Computed values

Ag substituting for Si in TiSiO4 (space group Cmmm) (1 in 4) was studied in r²SCANh (remark: doubtful), where its net spin moment of the cell equals 0.000 μB and its largest spin moment on one atom equals 0.000 μB.
Within DFT (LDA), Cd replacing In (CdIn) (site 1 of 4) in In4As3Sb (space group R3m) (6.25% Cd) (remark: doubtful: the moment doesn't fit the electron count, so bands are partly filled on this k-mesh) is found to have a net spin moment of the cell of 0.616 μB and a largest spin moment on one atom of 0.141 μB.
Within DFT-PBEsol, In replacing Zn (InZn) (site 1 of 4) in Zn4S3Se (space group Pm) (6.25% In) is found to have a net spin moment of the cell of 0.925 μB and a largest spin moment on one atom of 0.239 μB.
A neutral missing Ga atom (VGa) (next to 1 N and 3 P) in GaAlNP (space group P3m1) (under -1% of biaxial strain in the (0001) plane (on the ordered crystal's own axes), 32-atom cell) was studied in DFT-r2SCAN (remark: doubtful: the moment doesn't fit the electron count, so bands are partly filled on this k-mesh), where its net spin moment of the cell equals 0.551 μB and its largest spin moment on one atom equals 0.064 μB.
Within DFT-PBE, a neutral missing Zr atom (VZr) (8-fold site) in Zr3GeO8 (space group I-42m) (24-atom cell) (remark: doubtful) is found to have a net spin moment of the cell of 4 μB.
Within DFT (LDA), Se substituting for N (site 2 of 6) in ScAlN2 (space group P3m1) (1 in 18) is found to have a net spin moment of the cell of 0.967 μB and a largest spin moment on one atom of 0.191 μB.
Sn replacing Bi (SnBi) in Li2NbBiO6 (space group R3) (1 in 4) was studied in DFT-PBEsol, where its net spin moment of the cell equals 0.993 μB and its largest spin moment on one atom equals 0.086 μB.
Within DFT (LDA), Sb replacing C (SbC) in α-cristobalite-like CO2 (25% Sb) is found to have a net spin moment of the cell of 0.989 μB and a largest spin moment on one atom of 0.398 μB.
Within r²SCAN+rVV10, a neutral missing W atom (VW) (next to 6 S) in WSTe (space group P-6m2) (36-atom cell) (remark: doubtful: the moment doesn't fit the electron count, so bands are partly filled on this k-mesh) is found to have a net spin moment of the cell of 0.526 μB and a largest spin moment on one atom of 0.085 μB.
Within DFT-r2SCAN, a neutral Ge vacancy in a sheet of GeSb2SeTe3 (28-atom cell) (remark: doubtful: the moment doesn't fit the electron count, so bands are partly filled on this k-mesh) is found to have a net spin moment of the cell of 1.524 μB and a largest spin moment on one atom of 0.271 μB.
Fe replacing Mn (FeMn) in MnZnS2 (space group P3m1) (1 in 9) was studied in DFT-PBEsol (remark: not the ground state; doubtful: the moment doesn't fit the electron count, so bands are partly filled on this k-mesh), where its net spin moment of the cell equals 43.34 μB and its largest spin moment on one atom equals 4.138 μB.
Ti substituting for Sb (next to 2 S, 2 Se and 1 Te) in AsSb3STe2Se3 (space group Cm) (1 in 9) was studied in DFT-PBEsol, where its net spin moment of the cell equals 0.932 μB and its largest spin moment on one atom equals 0.554 μB.
A neutral missing N atom (VN) (next to 4 Al) in GaAl2N3 (space group P3m1) (24-atom cell) was studied in WC (remark: doubtful: the moment doesn't fit the electron count, so bands are partly filled on this k-mesh), where its net spin moment of the cell equals 0.622 μB and its largest spin moment on one atom equals 0.100 μB.
A neutral Zn-on-Ga antisite defect (ZnGa) in MgZnGa4O8 (space group F-43m) (28-atom cell) was studied in DFT-PBE, where its net spin moment of the cell equals 0.999 μB and its largest spin moment on one atom equals 0.119 μB.
Sn replacing As (SnAs) in ilmenite-type LiAsO3 (25% Sn) was studied in DFT-PBE, where its net spin moment of the cell equals 0.999 μB and its largest spin moment on one atom equals 0.154 μB.
Within PBE+D3(BJ), a neutral missing Bi atom (VBi) in BiSeI (space group Pnma) (24-atom cell) is found to have a net spin moment of the cell of 0.998 μB and a largest spin moment on one atom of 0.260 μB.
P replacing O (PO) (2-fold site) in BiSi2NbO8 (space group I-4m2) (1 in 24) was studied in DFT-PBEsol, where its net spin moment of the cell equals 0.999 μB and its largest spin moment on one atom equals 0.272 μB.
Within DFT-HSE06, a neutral missing S atom (VS) in a sheet of HfS2 (36-atom cell) (remark: doubtful) is found to have a net spin moment of the cell of 0.000 μB.
Mg replacing Al (MgAl) (site 1 of 2) in ScGaAl2N4 (space group P3m1) (1 in 8) was studied in DFT-PBEsol, where its net spin moment of the cell equals 1 μB and its largest spin moment on one atom equals 0.215 μB.
A neutral missing S atom (VS) in MnS (space group R-3m) (28-atom cell) was studied in PBEsol+U, where its net spin moment of the cell equals 0.000 μB and its largest spin moment on one atom equals 4.467 μB.
Within DFT-PBEsol, P replacing Ge (PGe) in GeSi5 (space group P-3m1) (1 in 8) (remark: doubtful) is found to have a net spin moment of the cell of 0.320 μB and a largest spin moment on one atom of 0.014 μB.
Au replacing Mg (AuMg) in spinel MgRh2O4 (space group Fd-3m) (1 in 8) was studied in DFT-r2SCAN (remark: doubtful), where its net spin moment of the cell equals 1 μB.
P replacing O (PO) in ZrO2 (space group P42/nmc) (6.25% P) was studied in DFT-r2SCAN, where its net spin moment of the cell equals 1 μB and its largest spin moment on one atom equals 0.288 μB.
A neutral O vacancy in H2MnO2 (space group C2/m) (30-atom cell) was studied in DFT (LDA), where its net spin moment of the cell equals 0.000 μB and its largest spin moment on one atom equals 4.796 μB.
As replacing S (AsS) in B3 CaS (1 in 16) was studied in WC, where its net spin moment of the cell equals 1 μB and its largest spin moment on one atom equals 0.261 μB.
Within PBE+D3, Sn replacing P (SnP) in Na3As-type Na3P (1 in 6) is found to have a net spin moment of the cell of 1 μB and a largest spin moment on one atom of 0.379 μB.
Within DFT-PBE, Pb substituting for Ga in InGaZnO4 (space group R3m) (1 in 4) (remark: doubtful) is found to have a net spin moment of the cell of 0.119 μB and a largest spin moment on one atom of 0.026 μB.
S replacing Br (SBr) in Cs2ClBr (space group P4/mmm) (under +1.2% of biaxial strain in the (001) plane, 25% S) was studied in PBEsol+D3(BJ), where its net spin moment of the cell equals 1 μB and its largest spin moment on one atom equals 0.914 μB.
Within r²SCAN+D3(BJ), Sc replacing Sn (ScSn) (site 3 of 3) in Sn3TiS4Se4 (space group P3m1) (1 in 12) (remark: doubtful: the moment doesn't fit the electron count, so bands are partly filled on this k-mesh) is found to have a net spin moment of the cell of 0.547 μB and a largest spin moment on one atom of 0.043 μB.
A neutral Cd vacancy in CdZnS2 (space group R3m) (28-atom cell) was studied in DFT-PBEsol (remark: doubtful: the moment doesn't fit the electron count, so bands are partly filled on this k-mesh), where its net spin moment of the cell equals 0.586 μB and its largest spin moment on one atom equals 0.070 μB.
A neutral missing N atom (VN) (next to 1 In, 4 Sc and 1 Y) in YSc2InN4 (space group I4/mmm) (32-atom cell) was studied in DFT-HSE06 (remark: doubtful), where its net spin moment of the cell equals 0.241 μB and its largest spin moment on one atom equals 0.017 μB.
Within DFT-PBEsol, a neutral missing Ge atom (VGe) (site 1 of 7) in Ge7Si3 (space group Cm) (30-atom cell) is found to have a net spin moment of the cell of 0.099 μB and a largest spin moment on one atom of 0.011 μB.